NbLiSeS (Pnma) was studied in DFT-HSE06, where its calculated smallest direct gap equals 1.52 eV and its calculated band-gap energy (incl. SOC) equals 1.06 eV.
HfY₂O₅ (Cmcm) was studied in DFT-HSE06, where its calculated smallest direct gap equals 5.94 eV.